{"compound": "HfNi2Si", "space_group": "#194", "method": "r2SCAN", "Ni–Si nearest-neighbor distance [Å]": 2.36, "Ni–Hf nearest-neighbor distance [Å]": 2.64}
{"compound": "NiPt2", "space_group": "#71", "method": "r2SCAN", "DOS at EF with SOC [per eV per atom]": 1.05, "SOC-corrected cohesive energy [eV/atom]": 5.01}
{"compound": "CoPt3", "space_group": "C2/m", "method": "r2SCAN", "average interband dielectric loss factor ε″ over the 800–2500 nm band": 61}
{"compound": "MnY4Zn", "space_group": "#2", "method": "r2SCAN", "largest local spin moment inside an integration sphere [μ_B]": 3.78}
{"compound": "C16H12O10", "space_group": "#2", "method": "r2SCAN+rVV10 shifted to the HSE06 gap", "threshold energy for direct absorption of 1 per micrometer [eV]": 3.68, "calculated blueshift of the absorption onset from the bandgap [eV]": 0.03, "threshold energy for direct absorption of 10 per micrometer [eV]": 3.87, "α_direct at λ = 589 nm [per μm]": 0.00, "η_max of an ideal 0.5 μm thick solar cell (direct transitions only) [%]": 0.6}
{"compound": "Ca4YPd5", "space_group": "P4/mmm", "method": "r2SCAN", "stiffness matrix element C11 [GPa]": 102, "stiffness matrix element C12 [GPa]": 50.8, "stiffness matrix element C13 [GPa]": 43.9, "stiffness matrix element C33 [GPa]": 98.1, "stiffness matrix element C44 [GPa]": 26.7, "stiffness matrix element C66 [GPa]": 28.8}
{"compound": "Ba2AuZnN", "space_group": "P21/m", "method": "r2SCAN+rVV10", "N_5d(EF) of Ba in states/(eV·Ba atom)": 0.68, "N_5d(EF) of Au in states/(eV·Au atom)": 0.044, "N_3d(EF) of Zn in states/(eV·Zn atom)": 0.023, "N_2p(EF) of N in states/(eV·N atom)": 0.30}
{"compound": "C9H11NO3S", "space_group": "#2", "method": "r2SCAN+rVV10", "effective mass of electrons [m₀]": 9.70}
{"compound": "Al3Ba2Zn5", "space_group": "#115", "method": "r2SCAN", "ε′(633 nm)": -3.4, "optical dielectric constant (imaginary part, 633 nm)": 21}
{"compound": "GaTaV2", "space_group": "#123", "method": "r2SCAN", "unscreened plasma frequency [eV]": 2.87, "r.m.s. Fermi speed [×10⁵ m/s]": 3.13, "ρ0λ product [×10⁻¹⁶ Ω m²]": 19.7, "lowest plasma frequency ωp [eV]": 1.81, "maximum plasma frequency [eV]": 3.27, "product of resistivity and electron mean free path along the most favourable axis [×10⁻¹⁶ Ω m²]": 15.2}
{"compound": "Ag3AlSc3Se8", "space_group": "#166", "method": "r2SCAN", "average Bader volume of Ag [Å³]": 19.1, "average Bader volume of Sc [Å³]": 10.8, "average Bader volume of Al [Å³]": 5.7, "average Bader volume of Se [Å³]": 30.4}
{"compound": "B4Sc", "space_group": "#127", "method": "r2SCAN", "average Sc Bader charge [e]": 1.71, "average B Bader charge [e]": -0.43}
{"compound": "C5H6MnN8", "space_group": "#43", "method": "r2SCAN+rVV10 shifted to the HSE06 gap", "calculated blueshift of the absorption onset from the bandgap [eV]": 0.03, "threshold energy for direct absorption of 10 per micrometer [eV]": 4.08, "α_direct at λ = 589 nm [per μm]": 0.00, "η_max of an ideal 0.5 μm thick solar cell (direct transitions only) [%]": 12.7}
{"compound": "Cu3Sn5Sr2", "space_group": "#72", "method": "r2SCAN", "calculated band gap including spin-orbit coupling [eV]": 0.00}
{"compound": "TaRuRhPd", "space_group": "Pmmm", "method": "r2SCAN", "ε′(633 nm)": 12, "optical dielectric constant (imaginary part, 633 nm)": 45}
{"compound": "HIPu", "space_group": "#129", "method": "r2SCAN+rVV10", "calculated band gap of the insulating spin channel [eV]": 3.47}